Q: What does DFT-r2SCAN give for Zn4SSe3 in P1 (Cm order with 42% unlike pairs)?
A: The volume is 21.9 Å³/atom.